Formula	Space group	System	Theory	Remark	Result
bixbyite In2O3	Ia-3	Se on O's site, net spin 1 μB at charge +1 and 0 μB at charge 0	r2SCAN meta-GGA	one charge is never the lowest (negative U); the host also self-traps holes; such barriers missed their lab check, and real ones can be far lower	E_b (Marcus), hole capture, q = 0 0.00 eV
diamond cubic elemental silicon	Fd-3m	antimony-platinum pair (Sb(Si)–Pt(Si)), spin-polarized, total moment 0 μB at charge state +1 and 1 μB at charge state 0	HISS	such barriers missed their lab check, and real ones can be far lower	E_b (Marcus), electron capture, q = +1 0.53 eV; E_b (Marcus), hole capture, q = 0 0.44 eV
wurtzite aluminium nitride	P63mc	vacancy-silicon pair (Vac(Al)–Si(Al)), net magnetization 2 μB (q = +2), 3 μB (q = +1), metastable geometry for q = +2	r2SCAN meta-GGA	may be a broken-symmetry spin state; the spin is unsure; the pair isn't bound at some charges; one charge would lose its carrier to a band; from an extrapolated curve; such barriers missed their lab check, and real ones can be far lower	E_b (Marcus), hole capture, q = +1 0.36 eV
ordered Hf0.5Zr0.5O2	Pc	vacancy-vacancy pair (Vac(O)–Vac(O)), two O sites: 2 Hf + 1 Zr at d̄ = 2.11 Å, and 2 Hf + 2 Zr at d̄ = 2.19 Å, M = 0 μB (q = +2), 1 μB (q = +1)	DD-r2SCAN	a lower electronic state was found; such barriers missed their lab check, and real ones can be far lower	E_b (Marcus), electron capture, q = +2 0.17 eV
rutile (titanium(IV) oxide)	-	platinum incorporated on the titanium sublattice, spin-polarized, total moment 1 μB at charge state +1 and 0 μB at charge state 0	DD-r2SCAN	depends on the cell's size; the host also self-traps holes; such barriers missed their lab check, and real ones can be far lower	E_b (Marcus), hole capture, q = 0 0.00 eV
cubic yttrium sesquioxide	Ia-3	antimony incorporated on the yttrium sublattice, Y site, CN = 6 (O), d_avg = 2.28 Å, M = 0 μB (q = -2), 1 μB (q = -3)	DD-r2SCAN	a lower electronic state was found; it has rearranged away from the named sites; one charge is never the lowest (negative U); one vibration describes it poorly; from an extrapolated curve; such barriers missed their lab check, and real ones can be far lower	E_b (Marcus), electron capture, q = -2 0.21 eV
wurtzite gallium mononitride	-	vacancy-indium pair (Vac(Ga)–In(Ga)), net magnetization 2 μB (q = -1), 1 μB (q = -2), metastable geometry for q = -2	r2SCAN meta-GGA	such barriers missed their lab check, and real ones can be far lower	E_b (Marcus), hole capture, q = -2 0.72 eV
hexagonal germanium(IV) oxide	-	sulfur incorporated on the oxygen sublattice, net magnetization 0 μB (q = +2), 1 μB (q = +1), metastable geometry for q = +2	DD-r2SCAN	the same atoms are lower as another defect; a lower electronic state was found; other motions may carry the capture; one vibration describes it poorly; such barriers missed their lab check, and real ones can be far lower	E_b (Marcus), electron capture, q = +2 0.53 eV